Calculated properties

[rev-vdW-DF2] monoclinic Y2OIBr (space group C2/m, no. 12): energy of mixing from Y2OBr2 and Y2OI2 in the C2/m structure = 1.416 meV/atom